Calculated properties

| compound | symmetry | case | method | remark | ²⁹Si HFC Axx (principal value of smallest magnitude) [MHz] | ²⁹Si hyperfine parameter A2 (principal values ordered by magnitude) [MHz] | ²⁹Si principal hyperfine coupling constant of largest magnitude [MHz] |
|---|---|---|---|---|---|---|---|
| beta-Si3N4 | P63/m | Hg on Si's site, charge +1, spin 3/2, about C1 symmetry, nucleus: Si with 4 N at 1.71 to 1.75 Å, 4.2 Å from the atom with the most spin, mean of 2 alike | HSE06 | the ground state is unsure; the isotropic part lacks core polarization | 8.49 | 8.73 | 9.06 |